amorphous InGaZnO_x (In/Ga/Zn molar ratio 1/3/6), In atom (neighbours O at 2.06, 2.09, 2.14, 2.16 and 2.33 Å; nearest metal In at 3.23 Å; 7.03 Å from the defect) at an O vacancy holding one H (charge 0; as H on metal; the missing O was bonded to 2 Ga and 1 Zn; nearest metals Ga at 1.7 Å, Zn at 2.0 Å, Ga at 2.3 Å, Zn at 3.2 Å and Ga at 3.3 Å) by r²SCAN (remark: a learned potential made the glass; this form is never the stable one in HSE06) => local s spin magnetization inside the PAW sphere 0.003 electrons, p component of the local spin magnetization in the PAW sphere 0.002 electrons, spin-up minus spin-down d occupation in the atom's PAW sphere 0.001 electrons
regular Hf–O bond near the HfSiO<sub>4</sub>/Si(001) interface, 1.4 Å into the amorphous HfSiO4 from interface 1, the upper (001) face of Si against HfSiO4, total charge 0, reaction: Hf-O + H2O → Hf-OH + H-O by RPBE (remark: one path at one site in one model; the bonds that change differ from those named; not checked against measurements) => initial-state energy relative to the isolated neutral site and gas-phase H<sub>2</sub>O 0.66 eV, apparent reaction barrier measured from the isolated neutral site and gaseous H<sub>2</sub>O 2.33 eV, formation energy of the final state from the neutral site and gas-phase H<sub>2</sub>O 1.75 eV
Si<sub>2</sub>N<sub>2</sub>O (space group No. 36), nearest-neighbor F<sub>O</sub>–F<sub>O</sub> pair, charge -1, spin 1/2, about Cs symmetry, nucleus: O with 2 Si at 1.63 to 1.64 Å, 3.86 Å from the atom with the most spin, mean of 2 alike by HSE06 (remark: this charge is never the stable one) => ¹⁷O A-tensor eigenvalue of smallest magnitude -4.26 MHz, principal component of A(¹⁷O) with the second-largest magnitude -4.29 MHz, ¹⁷O A-tensor eigenvalue of largest magnitude -5.07 MHz, A<sub>iso</sub>^core(¹⁷O) 0.06 MHz
hydroxylated monoclinic HfO2(001), with 7.6 bridging OH per nm², after adding 7.6 HF per nm², one impact of a neutral 25 eV Ar atom, normal-incidence trajectory, lateral offset 1.80 Å from H (0.1 Å above top) and 0.96 Å from F (0.9 Å below top), T = 0 K by r2SCAN molecular dynamics (remark: not checked against measurements; one trajectory, not a mean) => exit angle of the H2O ejected from the front (from the normal) 41 degrees, θ<sub>out</sub> of reflected Ar w.r.t. the surface normal 1 degrees, change in flight direction of the Ar projectile on reflection 179 degrees
ordered Mg<sub>0.125</sub>Zn<sub>0.875</sub>Se (space group No. 216), Ru<sub>Mg</sub> center, alloy with ordered site occupancies by G0W0 from r2SCAN + r2SCAN relaxation energies (remark: less sure for a partly filled d or f shell; the host's gap may be too narrow; not converged with the cell's size; not checked against measurements) => double donor level (2+/+) above E<sub>v</sub> 0.88 eV
bare β-Ga2O3(010), Cl atom (in Cl3Zr; bonded to Zr) of reacted ZrCl4 (split into Cl3Zr (on Ga and O) and Cl (on Ga)), coverage 0.73 per nm² by r2SCAN ΔSCF on r2SCAN+rVV10 geometries (remark: its lab check passed, but had no case like this; the surface is metastable, as it has a lower form; other products may be lower) => binding energy E<sub>b</sub> of the chlorine 2p3/2 level with respect to the vacuum level of the surface without adsorbates (calibrated to one measured line) 203.66 eV
zinc-blende GaP (space group F-43m), Au on Ga's site, charge -1, spin 1/2, about Cs symmetry, nucleus: P with 3 Ga at 2.33 to 2.35 Å and 1 Au at 2.42 Å, with the most spin by HSE06 => atomic spin population (Voronoi partitioning) 0.287 electrons, integrated s spin density inside the atomic PAW sphere 0.016 electrons, integrated p spin density inside the atomic PAW sphere 0.160 electrons, atomic d spin population ρ<sub>d</sub> (PAW sphere) -0.001 electrons
HfSiO<sub>4</sub> (space group No. 141), Ti<sub>i</sub> center, chemical potentials referenced to the elemental phases by HSE06 (remark: a lower state may be missing; a hybrid suits this metal reservoir poorly; not checked against measurements) => defect formation energy of the -1 charge state for E<sub>F</sub> at the valence band edge 10.53 eV, defect formation energy of the -2 charge state for E<sub>F</sub> at the valence band edge 16.37 eV
Al_i in amorphous Hf<sub>2</sub>Si<sub>2</sub>O<sub>5</sub>N<sub>2</sub>, q = +1, mean over supercells by DD-PBE0 on r2SCAN geometries (remark: not checked against measurements; a learned potential made the glass; a lower path may be missing; charge or spin leaves the guest in some cells) => migration barrier over 10 Å from the lowest-energy site 3.76 eV
clean Cu(111) surface, Si atom (bonded to 2 H and 2 N, and to 2 Cu of the surface) of intact adsorbed SiH2(NHtBu)2, adsorption density 0.67 nm⁻² by RPBE ΔSCF on r2SCAN+rVV10 geometries (remark: its lab check passed, but had no case like this) => Si 2p3/2 BE (vs. E<sub>F</sub>, one-point calibration to experiment) 100.86 eV
w-AlN, Na<sub>Al</sub> center, spin state with total moment 1 μB for defect charge -1 and 0 μB for defect charge -2 by r²SCAN (remark: such values missed their lab check) => relaxation energy in charge state -1, from the equilibrium geometry of charge state -2 0.39 eV, electron–phonon coupling strength (Huang–Rhys factor) in charge state -1, from the geometry of charge state -2 5.5, effective phonon frequency ħΩ for charge state -1 in the -1/-2 configuration coordinate diagram 49 meV, relaxation energy in charge state -2, from the equilibrium geometry of charge state -1 0.61 eV, electron–phonon coupling strength (Huang–Rhys factor) in charge state -2, from the geometry of charge state -1 8.3, effective phonon frequency ħΩ for charge state -2 in the -1/-2 configuration coordinate diagram 63 meV
amorphous Ga-Zn oxide (Ga:Zn = 2:1), Ga atom (bonded to 4 O; 3.74 Å from the defect) at an O vacancy with one H 3.0 Å away (charge -1; as H on metal; the missing O was bonded to 2 Ga and 2 Zn; the metals nearest to the vacant site are Ga at 1.1 Å, Ga at 1.7 Å, Zn at 2.5 Å, Ga at 3.2 Å and Zn at 3.4 Å) by r²SCAN (remark: such values missed their lab check; a learned potential made the glass; metals trap two of the electrons; includes a lasting rearrangement of the glass) => C_Q(⁷¹Ga) -18.6 MHz, quadrupolar asymmetry 0.65
amorphous Ga-Zn oxide (Ga:Zn = 1:1), Ga atom (with a share of the trapped electrons; neighbours O at 1.83, 1.91 and 1.97 Å; nearest metal Zn at 2.34 Å; 4.07 Å from the defect) at interstitial H (charge -1; as a hydroxyl; nearest metals Zn at 2.2 Å, Zn at 2.3 Å, Zn at 2.4 Å, Zn at 2.5 Å and Zn at 2.8 Å) by r2SCAN ΔSCF (remark: not checked against measurements; a learned potential made the glass; metals trap two of the electrons; includes a lasting rearrangement of the glass; without the cell's charged background, about 0.2 eV higher per unit of positive charge) => E<sub>B</sub>(Ga 2p) − ⟨E<sub>B</sub>(Ga 2p, defect-free film)⟩ -0.51 eV
initially clean GaAs(110) after adsorption of 8.9 O atoms per nm², lateral cell area of 1.35 nm² by r2SCAN+rVV10 (remark: a rebuilt layer, which a real surface needn't reach; this method missed its lab check on level shifts) => vacuum-level shift ΔE<sub>vac</sub> from the unmodified surface, with the slab-interior potential as reference 0.12 eV
the reaction CH3CH(CH3)OH* → CH3C(CH3)OH* + H* on Ir(111) precovered with 1.9 (EtCp) per nm², 1.61 nm² cell by rev-vdW-DF2 => breaking C-H bond distance at the TS 1.63 angstrom, magnitude of the imaginary vibrational wavenumber at the saddle point, slab kept rigid 801 cm⁻¹, q<sub>Bader</sub>(ads) at the TS 0.05 e, zero-point energy contribution to the forward activation barrier -0.18 eV
magnesium adatom on rhodium (100) by r2SCAN+rVV10 (remark: this method missed its lab check on barriers; the program warned about an electronic state) => hopping diffusion barrier E<sub>hop</sub> along the lowest-barrier direction 0.538 eV